First-principles data

Q: What does DFT (r2SCAN) give for the bound Br–vacancy pair, with the vacancy on the Si site, in IrSi [Pnma] (Br next to 6 Ir and 4 Si)?
A: The shortest Br-Ir distance is 2.57 Å, the shortest Br-Si distance is 2.91 Å and the distance of Br from the nearest ideal Si site (a vacated one) is 0.11 Å.